DFT results

crystal	symmetry	method	result
monoclinic GeRuSc$_{2}$Si	C2/m	r²SCAN+rVV10	crystallographic density D$_{x}$ 5.59 g/cm3; signed distance to the hull of all other phases (positive above) 7 meV per atom; cohesive energy E$_{c}$ 5.74 eV per atom; electronic density of states at the Fermi level N(E$_{F}$) 0.52 per eV per atom
orthorhombic BHf$_{4}$N$_{3}$	Cmcm	r²SCAN	E$_{f}$ -1.61 eV per atom